Computed values

DFT (r2SCAN) predicts that CsCl-type RhIn (under biaxial strain of -0.8% in the (110) plane) has a lowest optical phonon at the zone centre (negative if imaginary) of 171.1 cm⁻¹.

LAK predicts that LaGaSe2 in Pmn21 has a volume of 26.6 Å³ per atom.

mTASK gives LiZrIrSi in F-43m a mean electron effective mass of 0.41 electron masses.

HISS gives Fe5Ni in P4/mmm (+3% uniaxial strain along [001]) (remark: not the ground state; doubtful: the cell isn't fully relaxed) a net magnetic moment of 2.64 μB per atom.

HSE06+D3(BJ) gives Pt4S3Se5 in P3m1 (+3% biaxial strain in the (0001) plane) a volume of 18.5 Å³ per atom.

PBEsol+DMFT gives InNiSe2 in P-6m2 a calculated band gap of 0.00 eV.

PET-OMat-S (machine-learned potential) predicts that VW2 in C2/m has a volume of 15.2 Å³ per atom.

hybrid DFT (HSE06) gives AgCuAl4 in P4/mmm a formation energy of -0.08 eV per atom.

PBEsol+D3(BJ) gives La3Zn2Ge in Cmmm a density of states within about 0.2 eV of the Fermi level of 0.794 states/eV per atom.

SevenNet-l3i5 (machine-learned potential) predicts that In2Al2N3P in P3m1 (remark: without LO-TO splitting) has a highest zone-center phonon frequency of 731 cm⁻¹.

GAM gives Li3SeF in Pm-3m a volume of 13.4 Å³ per atom.

HSE03+SOC gives η-AuSn4 in Ccce a calculated band gap of 0.00 eV.

DFT (PBEsol) predicts that bismuth orthoniobate in I41/a has a mean electron effective mass of 0.97 electron masses.

DFT (r2SCAN) gives BaVNiP2 in I-4m2 a volume of 19.5 Å³ per atom.

DFT (PBEsol) gives Sc2HfN3 in P-3m1 a lowest optical phonon at the zone centre (negative if imaginary) of 142.1 cm⁻¹.

PET-OMat-S (machine-learned potential) gives Sc3Ru2Ni in Cmmm a formation energy of -0.55 eV per atom.